r²SCAN run on ScMnGa in Imma, no. 74 finished: calculated energy band gap = 0.00 eV
r²SCAN+rVV10 run on ThI₃F in Cmc2₁, no. 36 finished: calculated energy band gap = 1.96 eV
r²SCAN+rVV10 run on Bi₂InTe₃Cl₃ in Cm, no. 8 finished: calculated energy band gap = 2.06 eV
HSE06 run on PdGeS in Pca2₁, no. 29 finished: calculated energy band gap = 0.51 eV